Computed values

* Ag2TeSeS2 (Cc): r2SCAN and r2SCAN+rVV10 (remark: signs depend on the cell's orientation) r33 12.6 pm/V, r23 5.48 pm/V, r42 5.33 pm/V, r31 -4.80 pm/V, r53 -4.56 pm/V, r13 4.23 pm/V
* K3MoF6 (Fm-3m): r2SCAN+U and HSE06 (remark: has imaginary modes) optical permittivity ε_opt 1.98, optical index n 1.41, optical birefringence 0.000, R (below Eg) 0.029, αe 10.8 Å³ per formula unit, frequency of the highest polar LO mode 559 1/cm
* TaInMg2O6 (R3): HSE06 optical permittivity ε_opt 3.78, optical index n 1.95, optical birefringence 0.023, R (below Eg) 0.103, αe 12.9 Å³ per formula unit
* tricalcium uranate (Ca3UO6) (R-3), CB electrons: r2SCAN+SOC (remark: The electrons are so heavy that they may hop rather than move in bands, which the calculation assumes) (S²σ/τ)_max at T = 300 K 0.38 ×10¹⁰ W/(m K² s), (S²σ/τ)_max at T = 600 K 0.20 ×10¹⁰ W/(m K² s), (S²σ/τ)_max at T = 900 K 0.13 ×10¹⁰ W/(m K² s)
* L12 InPt3: r2SCAN temperature coefficient of resistivity at 300 K 0.34 % per K, 77 K resistivity 4.4 μΩ-cm, ρ_wire (8 nm, 300 K, best of three axes) 34 μΩ-cm, current-weighted average electron MFP ⟨ℓ⟩ at 300 K 5.6 nm, Drude momentum relaxation time at 300 K 9.2 fs, Wiedemann–Franz electronic thermal conductivity at 300 K 35 W/(m·K)
* Ca2NiCoSi4O12 (C2): r2SCAN+U average phonon frequency of the Ca atoms 213 1/cm, average phonon frequency of the Ni atoms 222 1/cm, average phonon frequency of the Co atoms 215 1/cm, average phonon frequency of the Si atoms 585 1/cm, average phonon frequency of the O atoms 507 1/cm
* Cr(BF4)F (C2/c): r2SCAN+U F_vib(50 K) 74 meV atom⁻¹, F_vib(100 K) 71 meV atom⁻¹, F_vib(200 K) 57 meV atom⁻¹, F_vib(298 K) 36 meV atom⁻¹, F_vib(600 K) -63 meV atom⁻¹, F_vib(1000 K) -247 meV atom⁻¹
* MgZnSe2 (Pmn21), at 300 K: r2SCAN+rVV10 frequency at which the normalised accumulated lattice thermal conductivity reaches 50% 47 1/cm, frequency at which the normalised accumulated lattice thermal conductivity reaches 90% 94 1/cm
* osmium digermanide (OsGe2) (C2/m): HSE06+SOC undoped electrical conductivity over relaxation time at 300 K 0.059 ×10¹⁸ per Ω m s, undoped electrical conductivity over relaxation time at 600 K 1.2 ×10¹⁸ per Ω m s, undoped electrical conductivity over relaxation time at 900 K 4.3 ×10¹⁸ per Ω m s
* hafnium titanate (HfTiO4) (P-1): r2SCAN rms vibrational amplitude of Hf in the a direction at 298 K 0.059 Å, Hf rms displacement from equilibrium along b, ⟨u_b²⟩^(1/2), at 298 K 0.058 Å, rms thermal displacement of Hf atoms parallel to c at 298 K 0.061 Å, rms vibrational amplitude of Ti in the a direction at 298 K 0.061 Å, Ti rms displacement from equilibrium along b, ⟨u_b²⟩^(1/2), at 298 K 0.062 Å, rms thermal displacement of Ti atoms parallel to c at 298 K 0.064 Å
* La5Sn3 (P63/mcm): r2SCAN mean on-site force constant Φii of La 58 N/m, mean on-site force constant Φii of Sn 69 N/m
* AsPO5 (P212121), hole transport: HSE06+SOC (remark: The holes are so heavy that they may hop rather than move in bands, which the calculation assumes) thermopower S with 1e+18 carriers/cm³ at 900 K 826 uV/K, thermopower S with 1e+19 carriers/cm³ at 900 K 628 uV/K, thermopower S with 1e+20 carriers/cm³ at 900 K 429 uV/K, thermopower S with 1e+21 carriers/cm³ at 900 K 228 uV/K
* SrZnAsF (P4/nmm): HSE06+SOC Seebeck coefficient along a at zero doping and T = 900 K -246 uV/K, intrinsic c-axis thermopower at 900 K -835 uV/K
* α-SnSe (Pnma), electrons: HSE06+SOC (S²σ/τ)_max at T = 300 K 18 ×10¹⁰ W/(m K² s), (S²σ/τ)_max at T = 600 K 53 ×10¹⁰ W/(m K² s), (S²σ/τ)_max at T = 900 K 90 ×10¹⁰ W/(m K² s)
* copper vanadium selenide (Cu3VSe4) (P-43m): HSE06+SOC carrier concentration n = p in the undoped material at 900 K 1.2e+16 cm^-3
* PtPdF6 (R-3), 300 K: r2SCAN median mean free path of heat carriers 32 nm, median group velocity vg of the heat carriers 2.7 km/s, κ-weighted median phonon relaxation time 12 ps